formula & space group & system & method & n-type zT_max at 600 K with κ_lat extrapolated from 300 K \\
\hline
half-Heusler HfNiSn & - & - & derived from AMSET without the carriers' screening of phonons (r²SCAN's bands fitted to HSE06's, with spin-orbit coupling), and from the phonons' Boltzmann equation (r²SCAN) & 0.41 \\
Al2GeS & I-42d & - & derived from AMSET without the carriers' screening of phonons (r²SCAN's bands fitted to HSE06's, with spin-orbit coupling), and from the phonons' Boltzmann equation (r²SCAN) & 0.121 \\
orthorhombic La2PdSe3 (lanthanum palladium selenide) & Pnma, No. 62 & - & derived from AMSET without the carriers' screening of phonons (r²SCAN's bands fitted to HSE06's, with spin-orbit coupling), and from the phonons' Boltzmann equation (r²SCAN+rVV10) & 0.59 \\
MgHgTe2 & I-42d & temperature: 600, bands: hse06, carriers: electrons, doping: 19 & derived from AMSET without the carriers' screening of phonons (r²SCAN's bands fitted to HSE06's, with spin-orbit coupling), and from the phonons' Boltzmann equation (r²SCAN+rVV10) & 0.421 \\
triclinic ZnIn3AsSe4 & P1, No. 1 & - & derived from AMSET without the carriers' screening of phonons (r²SCAN's bands fitted to HSE06's, with spin-orbit coupling), and from the phonons' Boltzmann equation (r²SCAN+rVV10) & 0.114 \\
tetragonal ordered Mg0.25Hg0.5Cd0.25S & I-42m, No. 121 & - & derived from AMSET without the carriers' screening of phonons (r²SCAN's bands fitted to HSE06's, with spin-orbit coupling), and from the phonons' Boltzmann equation (r²SCAN+rVV10) & 0.283 \\
chalcopyrite AgInS2 & I-42d, No. 122 & - & derived from AMSET without the carriers' screening of phonons (r²SCAN's bands fitted to HSE06's, with spin-orbit coupling), and from the phonons' Boltzmann equation (r²SCAN) & 0.453 \\
Cd5TeS4 & I-4m2 & - & derived from AMSET without the carriers' screening of phonons (r²SCAN's bands fitted to HSE06's, with spin-orbit coupling), and from the phonons' Boltzmann equation (r²SCAN+rVV10) & 0.134 \\
chalcopyrite CuAlS2 & - & - & derived from AMSET without the carriers' screening of phonons (r²SCAN's bands fitted to HSE06's, with spin-orbit coupling), and from the phonons' Boltzmann equation (r²SCAN+rVV10) & 0.3 \\
tetragonal ZnIn2Se4 (zinc indium selenide) & I-4, No. 82 & - & derived from AMSET without the carriers' screening of phonons (r²SCAN's bands fitted to HSE06's, with spin-orbit coupling), and from the phonons' Boltzmann equation (r²SCAN) & 0.095 \\
Ag2MgGeO4 & Pc & temperature: 600, bands: hse06, carriers: electrons, doping: 19 & derived from AMSET without the carriers' screening of phonons (r²SCAN's bands fitted to HSE06's, with spin-orbit coupling), and from the phonons' Boltzmann equation (r²SCAN) & 0.206 \\
monoclinic AgMg2InS4 (silver magnesium indium sulfide) & Cm, No. 8 & - & derived from AMSET without the carriers' screening of phonons (r²SCAN's bands fitted to HSE06's, with spin-orbit coupling), and from the phonons' Boltzmann equation (r²SCAN) & 0.184 \\